Calculated properties

## monoclinic Ho$_{3}$Fe$_{2}$Ge$_{4}$ (space group C2/m, No. 12), (20$\bar{1}$) surface plane
DFT (r2SCAN) results
E$_{vac}$ − E$_{F}$: 3.36 eV

## orthorhombic MnFe$_{2}$B$_{4}$ (space group Immm, No. 71), (114) surface plane
r2SCAN+rVV10 results
E$_{vac}$ − E$_{F}$: 4.69 eV